Computed values

Sr2Ag2AsPb [No. 187] was studied in GGA-PBEsol, where its formation energy per atom equals -0.5 eV/atom. Within r²SCAN, In5Al2GaS8 [No. 5] is found to have a formation energy per atom of -0.8 eV/atom. Within rev-vdW-DF2, Si2CGe [No. 6] is found to have a formation energy per atom of 0.7 eV/atom. Within PET-MAD-S 1.6 (machine-learned potential), Ge4Bi3SbTe10 [No. 6] is found to have a formation energy per atom of -0.1 eV/atom. Fe2CoNi2 [I4mm] was studied in MACE-MPA-0 (machine-learned potential), where its formation energy per atom equals 0.0 eV/atom. Sr2TiMoO6 [No. 123] was studied in GGA-PBEsol, where its formation energy per atom equals -2.9 eV/atom. AlBN2 [P-6m2] was studied in PBE+D3, where its formation energy per atom equals -0.4 eV/atom. Within r²SCAN, NaMgAlO3 [No. 15] is found to have a formation energy per atom of -2.5 eV/atom. SbScSe2Te [No. 160] was studied in optB88-vdW, where its formation energy per atom equals -0.9 eV/atom. Within LDA, SnWS4 [P-6m2] (remark: doubtful: it includes the strain energy of another functional's geometry) is found to have a formation energy per atom of -0.5 eV/atom. W2Hf3C5 [I-4m2] was studied in r²SCAN, where its formation energy per atom equals -0.2 eV/atom. Within GGA-PBEsol, Pb2Si3C2Ge3 [No. 160] (remark: doubtful: it includes the strain energy of another functional's geometry) is found to have a formation energy per atom of 0.5 eV/atom. Within r2SCAN+rVV10, Ge2CO2 [No. 119] is found to have a formation energy per atom of -0.8 eV/atom. Li9Ge4 [No. 194] was studied in r²SCAN (remark: doubtful: it includes the strain energy of another functional's geometry), where its formation energy per atom equals -0.4 eV/atom. NbW2TaSi5 [No. 8] was studied in GGA-PBE (remark: doubtful: it includes the strain energy of another functional's geometry), where its formation energy per atom equals -0.3 eV/atom. Nb6AlSb [No. 200] was studied in PET-OMAD-S (machine-learned potential), where its formation energy per atom equals -0.3 eV/atom. Within GGA-PBEsol, PdCu2Sn [No. 187] is found to have a formation energy per atom of 0.1 eV/atom. Within r2SCAN+D3(BJ), RbWO3 [Pm-3m] is found to have a formation energy per atom of -2.3 eV/atom. GePb4C [No. 8] was studied in GGA-PBEsol, where its formation energy per atom equals 0.6 eV/atom. Within GGA-PBE, Nb2WCN2 [Imm2] is found to have a formation energy per atom of -0.8 eV/atom. Sr2HoVO6 [Fm-3m] was studied in PBE+U, where its formation energy per atom equals -3.2 eV/atom. Within SevenNet-0 (machine-learned potential), W7Ta [No. 12] is found to have a formation energy per atom of -0.1 eV/atom. Pb11Bi [No. 25] was studied in PET-MAD-S 1.6 (machine-learned potential), where its formation energy per atom equals 0.0 eV/atom. Cd6SSe2Te3 [No. 12] was studied in LDA, where its formation energy per atom equals -0.4 eV/atom.